## In3Al5As8 [P3m1]
r²SCAN results
density ρ: 4.500 g/cm3
average distance from each atom to its closest neighbor: 2.497 Å
a-axis lattice constant: 4.114 Å
unit-cell edge length c: 27.15 Å
average distance from the As site to its 4 nearest neighbors: 2.530 Å

## Y4As2Te3 [#187]
r²SCAN results
density ρ: 5.134 g/cm3
average distance from each atom to its closest neighbor: 2.997 Å
a-axis lattice constant: 9.071 Å
unit-cell edge length c: 4.032 Å
average distance from the Te site to its 4 nearest neighbors: 2.928 Å

## Ba3CaSb2O [#123]
GGA-PBE results
density ρ: 3.959 g/cm3
average distance from each atom to its closest neighbor: 2.828 Å
a-axis lattice constant: 4.875 Å
unit-cell edge length c: 12.56 Å
average distance from the Sb site to the atoms in its nearest-neighbour shell: 2.946 Å

## V3In2N [P4132]
GGA-PBEsol results
density ρ: 8.072 g/cm3
average distance from each atom to its closest neighbor: 2.284 Å
a-axis lattice constant: 6.884 Å
average distance from the In site to its 12 nearest neighbors: 2.807 Å

## Nd2FeO4 [I4/mmm]
GGA-PBE results
density ρ: 7.472 g/cm3
average distance from each atom to its closest neighbor: 2.117 Å
a-axis lattice constant: 3.767 Å
unit-cell edge length c: 12.79 Å
average distance from the Fe site to its 4 nearest neighbors: 1.884 Å

## potassium tetrafluorogallate (KGaF4) [#119]
GGA-PBE results
density ρ: 2.950 g/cm3
average distance from each atom to its closest neighbor: 1.977 Å
a-axis lattice constant: 7.505 Å
unit-cell edge length c: 3.694 Å
average distance from the K site to its 8 nearest neighbors: 2.855 Å

## LaRuFe2O6 (lanthanum ruthenium iron oxide) [#146]
GGA-PBEsol results
density ρ: 6.597 g/cm3
average distance from each atom to its closest neighbor: 1.991 Å
a-axis lattice constant: 5.283 Å
unit-cell edge length c: 13.99 Å
average distance from the La site to its 6 nearest neighbors: 2.483 Å

## MgZnAl4O8 (magnesium zinc aluminum oxide) [#216], biaxially strained by +3.6% in the (001) plane
GGA-PBEsol results
density ρ: 3.921 g/cm3
average distance from each atom to its closest neighbor: 1.912 Å
min. Zn–1NN distance: 1.979 Å
longest Zn–neighbour distance in the first coordination sphere: 1.979 Å
out-of-plane strain ε⊥ for the (001) orientation: -4.103 %

## ZnGa2GeO6 [#187]
r²SCAN results
density ρ: 5.728 g/cm3
average distance from each atom to its closest neighbor: 1.877 Å
a-axis lattice constant: 3.187 Å
unit-cell edge length c: 12.31 Å
average distance from the Ga site to its 6 nearest neighbors: 2.088 Å

## Pt4GeSi3 [#160]
GGA-PBE results
density ρ: 12.52 g/cm3
average distance from each atom to its closest neighbor: 2.511 Å
a-axis lattice constant: 7.039 Å
unit-cell edge length c: 8.692 Å
average distance from the Pt site to its 13 nearest neighbors: 2.975 Å

## intermetallic RuCoIr [#156]
GGA-PBEsol results
remark: not the ground state
density ρ: 15.30 g/cm3
average distance from each atom to its closest neighbor: 2.550 Å
a-axis lattice constant: 2.643 Å
unit-cell edge length c: 6.320 Å
average distance from the Ir site to its 12 nearest neighbors: 2.640 Å

## rubidium auride (RbAu) [#221], biaxially strained by -3% in the (001) plane
GGA-PBEsol results
density ρ: 7.404 g/cm3
average distance from each atom to its closest neighbor: 3.455 Å
min. Rb–1NN distance: 3.455 Å
longest Rb–neighbour distance in the first coordination sphere: 3.455 Å
out-of-plane strain ε⊥ for the (001) orientation: 3.210 %
measured: unstrained RbAu (CsCl type, Pm-3m): density 6.78 g/cm³